Task: estimate the HSE06 result for Sn_Zn in inverse spinel Zn₂SnO₄ (Imma, no. 74) (site 4c at 0.25 0.25 0.25) (remark: further charges may be stable).
Answer: charge-state transition level (+2/+1) referenced to the VBM 2.71 eV, charge-state transition level (+2/+1) under the CBM 0.11 eV, charge-state transition level (+1/0) referenced to the VBM 2.79 eV and donor ionization energy (+1/0) 0.03 eV